Calculated properties

[N12] XA-type GaCoMn2 (110), 8.0 Å film (remark: doubtful): magnetization M = 1.08 Bohr magnetons per atom
[r2SCAN meta-GGA] triclinic MnTlLi2Br6 (100) (P-1), 5.2 Å film: magnetization M = 0.40 Bohr magnetons per atom